rhombohedral HgCdHf2O6 in R3, rhombohedral / HSE / enthalpy of formation: -2.38 eV/atom
trigonal HfTi3PtB7 in P-3m1, trigonal / r²SCAN / enthalpy of formation: -1.04 eV/atom
monoclinic Sn2GeO6 in P21/c, monoclinic / r²SCAN / enthalpy of formation: -1.80 eV/atom
tetragonal NiAg6Al2 in I4/mmm, tetragonal / r²SCAN / enthalpy of formation: -0.17 eV/atom
Ti20C16N3 in P4/m, no spin / r²SCAN / enthalpy of formation: -1.16 eV/atom
rhombohedral Li3YPt2In2 in R3m, rhombohedral / r²SCAN / enthalpy of formation: -0.73 eV/atom
rhombohedral KYH4 in R-3m, rhombohedral / r²SCAN / enthalpy of formation: -0.47 eV/atom
monoclinic Zr28Ti8In8Pb6SnC20Bi6 in Cm, monoclinic, no spin / r²SCAN / enthalpy of formation: -0.75 eV/atom